Calculations on HfZrMo2N4 [P-6m2] (+2% biaxial strain in the (0001) plane) with DFT-PBE (remark: doubtful: the average over energy may be far from the value at the Fermi level itself, and can even change the other way) yield a density of states within about 0.4 eV of the Fermi energy of 0.328 states/eV per atom.
Calculations on Mn3FeNi12 [P4/mmm] with PW91 yield a density of states within about 0.4 eV of the Fermi energy of 0.876 states/eV per atom, a spin polarisation near the Fermi level of 0.17 % and a highest spin moment of any atom of 3.012 Bohr magnetons.
Calculations on Al2B4N5As [Amm2] with rev-vdW-DF2 (remark: doubtful) yield a density of states within about 0.4 eV of the Fermi energy of 0.158 states/eV per atom.
Calculations on ordered TiS0.25Te1.75 [P3m1] (fixed Mo4STe7 cell) with MS2 yield a density of states within about 0.4 eV of the Fermi energy of 0.750 states/eV per atom.
With DFT-PBE, we obtain for thiospinel CuTi2S4 (ε_biax = -2% in the (001) plane) (remark: doubtful) a density of states within about 0.4 eV of the Fermi energy of 0.471 states/eV per atom.
Calculations on Mo2Re2S5Se3 [Pm] (+1.6% uniaxial strain along [010]) with PBE+D3(BJ) (remark: doubtful) yield a density of states within about 0.4 eV of the Fermi energy of 0.457 states/eV per atom.
Calculations on ZrTiSe2S2 [P3m1] with DFT (LDA) yield a density of states within about 0.4 eV of the Fermi energy of 0.248 states/eV per atom.
With DFT-PBEsol, we obtain for PtCo7Ge7Si [Cm] (ε_biax = -1% in the (010) plane) (remark: doubtful) a density of states within about 0.4 eV of the Fermi energy of 0.582 states/eV per atom.
With DFT (LDA), we obtain for ScMn2AlC [P4/mmm] (ISPIN = 1) a density of states within about 0.4 eV of the Fermi energy of 1.005 states/eV per atom.
With DFT-PBE, we obtain for ordered Si1.5Ge0.5C [Cm] (under 3 GPa) a density of states within about 0.4 eV of the Fermi energy of 0.178 states/eV per atom.
With DFT-PBEsol, we obtain for LaCoAl4 [Pmma] ([001] axis strained uniaxially by -2.4%) a density of states within about 0.4 eV of the Fermi energy of 0.299 states/eV per atom, a ΔE vs. the undeformed cell of 4.928 meV per atom and a uniaxial tensile stress (negative in compression) of -3.754 GPa.
Calculations on VFe6Co5 [Cmmm] (strained +2.25% in shear between [100] and [010]) with DFT-PBE (remark: doubtful) yield a density of states within about 0.4 eV of the Fermi energy of 0.790 states/eV per atom, a spin polarisation near the Fermi level of -43.69 %, a highest spin moment of any atom of 2.793 Bohr magnetons, a ΔE vs. the undeformed cell of 2.170 meV per atom and a τ of 2.707 GPa.
With MS2, we obtain for ZrMoN2 [P3m1] a density of states within about 0.4 eV of the Fermi energy of 0.407 states/eV per atom.
With vdW-DF-cx, we obtain for Cr2AgTe4 [Fd-3m] (+1% biaxial strain in the (001) plane, other dimensions held) a density of states within about 0.4 eV of the Fermi energy of 0.330 states/eV per atom, a spin polarisation near the Fermi level of 36.70 % and a highest spin moment of any atom of 2.942 Bohr magnetons.
Calculations on bilayer Ruddlesden-Popper Sr3Mo2O7 (ε_biax = +2% in the (001) plane) with WC yield a density of states within about 0.4 eV of the Fermi energy of 0.357 states/eV per atom.
Calculations on Nb5P6 [P63/mcm] with rSCAN yield a density of states within about 0.4 eV of the Fermi energy of 0.452 states/eV per atom.
Calculations on Ba3V2O7 [I4/mmm] (fixed Ba3Zr2O7 cell) with DFT-PBE yield a density of states within about 0.4 eV of the Fermi energy of 0.339 states/eV per atom and a spin polarisation near the Fermi level of 92.90 %.
Calculations on TiMo2ReS8 [Pmm2] with GFN1-xTB (tight binding) yield a density of states within about 0.4 eV of the Fermi energy of 0.581 states/eV per atom.
With WC, we obtain for Mo2Ni3P [P63/mmc] (ε_biax = -2.25% in the (10-10) plane) a density of states within about 0.4 eV of the Fermi energy of 0.813 states/eV per atom.
With DFT (LDA), we obtain for Hf2Zr2Se5Te3 [Pm] (ε_biax = -1.2% in the (100) plane) a density of states within about 0.4 eV of the Fermi energy of 0.240 states/eV per atom.
Calculations on Ta2Nb2ZrMoN6 [P-6] (on the lattice of Ta2Nb2VMoN6) with TPSS yield a density of states within about 0.4 eV of the Fermi energy of 0.119 states/eV per atom.
With DFT-r2SCAN, we obtain for ZrRe2O8 [P-3m1] (fixed ZrMo2O8 cell) a density of states within about 0.4 eV of the Fermi energy of 0.423 states/eV per atom.
Calculations on Ag7In5 [Imm2] with DFT-PBEsol yield a density of states within about 0.4 eV of the Fermi energy of 0.259 states/eV per atom.
Calculations on HfW3Mo2N6 [C2/m] (-3.6% biaxial strain in the (001) plane, other dimensions held) with DFT-PBE yield a density of states within about 0.4 eV of the Fermi energy of 0.360 states/eV per atom, a ΔE vs. the undeformed cell of 74.82 meV per atom and a mean in-plane stress σ∥ (positive = tensile) of -33.86 GPa.